Computed values

Within DFT (PBEsol), tetragonal Ru₂YSrGe₂ (space group No. 99) (on the lattice of SrCaRu2Ge2) is found to have a ρab (phonon-limited, 300 K) of 89.81 uOhm cm, a phonon-limited resistivity along the c axis at 300 K of 79.77 uOhm cm, an electron-phonon coupling constant λ of 0.430 and a mean free path of electrons at 300 K of 2.648 nm.

tetragonal PdV (space group No. 123) was studied in DFT (r2SCAN), where its ρab (phonon-limited, 300 K) equals 20.36 uOhm cm, its phonon-limited resistivity along the c axis at 300 K equals 14.43 uOhm cm, its electron-phonon coupling constant λ equals 0.471 and its mean free path of electrons at 300 K equals 4.817 nm.

tetragonal Al₄RuY₅ (space group No. 123) was studied in DFT (r2SCAN), where its ρab (phonon-limited, 300 K) equals 25.33 uOhm cm, its phonon-limited resistivity along the c axis at 300 K equals 36.17 uOhm cm, its electron-phonon coupling constant λ equals 0.201 and its mean free path of electrons at 300 K equals 10.87 nm.

tetragonal ZnAuTi₂ (space group No. 139) (on the lattice of Ti2PdZn) was studied in DFT (PBEsol), where its ρab (phonon-limited, 300 K) equals 17.16 uOhm cm, its phonon-limited resistivity along the c axis at 300 K equals 28.98 uOhm cm, its electron-phonon coupling constant λ equals 0.571 and its mean free path of electrons at 300 K equals 4.003 nm.

Within DFT (r2SCAN), tetragonal Pt₃YGe (space group No. 99) is found to have a ρab (phonon-limited, 300 K) of 22.52 uOhm cm, a phonon-limited resistivity along the c axis at 300 K of 13.47 uOhm cm, an electron-phonon coupling constant λ of 0.362 and a mean free path of electrons at 300 K of 8.443 nm.

Within DFT (r2SCAN), tetragonal Pt₂TiZrCa (space group No. 119) is found to have a ρab (phonon-limited, 300 K) of 27.29 uOhm cm, a phonon-limited resistivity along the c axis at 300 K of 17.74 uOhm cm, an electron-phonon coupling constant λ of 0.208 and a mean free path of electrons at 300 K of 11.13 nm.

Within DFT (r2SCAN), TiNbCu2Si4 (space group P4mm) is found to have a ρab (phonon-limited, 300 K) of 14.16 uOhm cm, a phonon-limited resistivity along the c axis at 300 K of 70.96 uOhm cm, an electron-phonon coupling constant λ of 0.153 and a mean free path of electrons at 300 K of 17.35 nm.

Within DFT (r2SCAN), tetragonal Ir₂Ta₂La (space group No. 139) is found to have a ρab (phonon-limited, 300 K) of 14.52 uOhm cm, a phonon-limited resistivity along the c axis at 300 K of 29.49 uOhm cm, an electron-phonon coupling constant λ of 0.323 and a mean free path of electrons at 300 K of 8.059 nm.

Within DFT (r2SCAN), Ta4InC2P (space group P-6m2) is found to have a ρab (phonon-limited, 300 K) of 19.18 uOhm cm, a phonon-limited resistivity along the c axis at 300 K of 45.48 uOhm cm, an electron-phonon coupling constant λ of 0.476 and a mean free path of electrons at 300 K of 6.084 nm.

tetragonal Al₃CuNi₄ (space group No. 123) was studied in DFT (r2SCAN), where its ρab (phonon-limited, 300 K) equals 6.593 uOhm cm, its phonon-limited resistivity along the c axis at 300 K equals 7.807 uOhm cm, its electron-phonon coupling constant λ equals 0.221 and its mean free path of electrons at 300 K equals 15.59 nm.

Within DFT (PBEsol), hexagonal LaSiAl (space group No. 194) (on the lattice of LaGaAl) is found to have a ρab (phonon-limited, 300 K) of 31.24 uOhm cm, a phonon-limited resistivity along the c axis at 300 K of 54.62 uOhm cm, an electron-phonon coupling constant λ of 0.189 and a mean free path of electrons at 300 K of 11.60 nm.

rhombohedral NiRu₃Y₂ (space group No. 166) was studied in DFT (r2SCAN), where its ρab (phonon-limited, 300 K) equals 27.19 uOhm cm, its phonon-limited resistivity along the c axis at 300 K equals 147.4 uOhm cm, its electron-phonon coupling constant λ equals 0.509 and its mean free path of electrons at 300 K equals 6.810 nm.

Within DFT (r2SCAN), hexagonal PdBaSb (space group No. 187) (remark: doubtful: two programs disagree under PBEsol) is found to have a ρab (phonon-limited, 300 K) of 20.41 uOhm cm, a phonon-limited resistivity along the c axis at 300 K of 281.5 uOhm cm and an electron-phonon coupling constant λ of 0.449.

trigonal Cu₃O (space group No. 162) was studied in DFT (r2SCAN), where its ρab (phonon-limited, 300 K) equals 41.20 uOhm cm, its phonon-limited resistivity along the c axis at 300 K equals 22.07 uOhm cm, its electron-phonon coupling constant λ equals 0.140 and its mean free path of electrons at 300 K equals 10.42 nm.

rhombohedral GaV₂C (space group No. 166) was studied in DFT (r2SCAN), where its ρab (phonon-limited, 300 K) equals 24.60 uOhm cm, its phonon-limited resistivity along the c axis at 300 K equals 24.59 uOhm cm, its electron-phonon coupling constant λ equals 0.399 and its mean free path of electrons at 300 K equals 5.319 nm.

tetragonal Cu₂Sc₃Mg (space group No. 123) was studied in DFT (r2SCAN), where its ρab (phonon-limited, 300 K) equals 30.67 uOhm cm, its phonon-limited resistivity along the c axis at 300 K equals 39.09 uOhm cm, its electron-phonon coupling constant λ equals 0.450 and its mean free path of electrons at 300 K equals 4.813 nm.

rhombohedral Sc₂SbTe (space group No. 166) was studied in DFT (r2SCAN), where its ρab (phonon-limited, 300 K) equals 23.66 uOhm cm, its phonon-limited resistivity along the c axis at 300 K equals 27.53 uOhm cm, its electron-phonon coupling constant λ equals 0.278 and its mean free path of electrons at 300 K equals 7.059 nm.

tetragonal Mg₂SrSi₂ (space group No. 139) was studied in DFT (r2SCAN), where its ρab (phonon-limited, 300 K) equals 49.43 uOhm cm, its phonon-limited resistivity along the c axis at 300 K equals 38.07 uOhm cm, its electron-phonon coupling constant λ equals 0.284 and its mean free path of electrons at 300 K equals 9.918 nm.

Within DFT (PBEsol), MgLaCu2 (space group P63/mmc) is found to have a ρab (phonon-limited, 300 K) of 40.55 uOhm cm, a phonon-limited resistivity along the c axis at 300 K of 66.77 uOhm cm, an electron-phonon coupling constant λ of 0.697 and a mean free path of electrons at 300 K of 2.798 nm.

Within DFT (r2SCAN), rhombohedral V₂Ta₃TiN₆ (space group No. 155) is found to have a ρab (phonon-limited, 300 K) of 59.54 uOhm cm, a phonon-limited resistivity along the c axis at 300 K of 31.06 uOhm cm, an electron-phonon coupling constant λ of 0.300 and a mean free path of electrons at 300 K of 4.846 nm.

tetragonal Sn₂Y₄N (space group No. 139) (on the lattice of Y4Ge2N) was studied in DFT (PBEsol), where its ρab (phonon-limited, 300 K) equals 83.42 uOhm cm, its phonon-limited resistivity along the c axis at 300 K equals 66.90 uOhm cm, its electron-phonon coupling constant λ equals 0.466 and its mean free path of electrons at 300 K equals 3.172 nm.

Within DFT (r2SCAN), AuCd5 (space group P-62m) is found to have a ρab (phonon-limited, 300 K) of 8.650 uOhm cm, a phonon-limited resistivity along the c axis at 300 K of 5.913 uOhm cm, an electron-phonon coupling constant λ of 0.318 and a mean free path of electrons at 300 K of 19.33 nm.

Mo2GeSi3 (space group P4/mmm) was studied in DFT (r2SCAN), where its ρab (phonon-limited, 300 K) equals 20.55 uOhm cm, its phonon-limited resistivity along the c axis at 300 K equals 14.13 uOhm cm, its electron-phonon coupling constant λ equals 0.088 and its mean free path of electrons at 300 K equals 35.72 nm.

Within DFT (r2SCAN), fcc Pd (+1.5% biaxial strain in the (111) plane, other dimensions held) is found to have a ρab (phonon-limited, 300 K) of 11.06 uOhm cm, a phonon-limited resistivity along the c axis at 300 K of 10.66 uOhm cm, an electron-phonon coupling constant λ of 0.420 and a mean free path of electrons at 300 K of 7.037 nm. When unstrained Pd (Fm-3m) is measured, the resistivity is 10.8 μΩ cm (293 K) and the resistivity is 10.7 μΩ cm (293 K).